DFT results

compound  symmetry  theory  remark  ΔH_mix relative to ScN (Fm-3m) and InN (Fm-3m) [meV per atom]
ScInN2  P4/mmm  DFT-PBEsol  doubtful: it includes the strain energy of another functional's geometry  76.12
Sc2InN3  Immm  DFT-PBEsol  -  47.72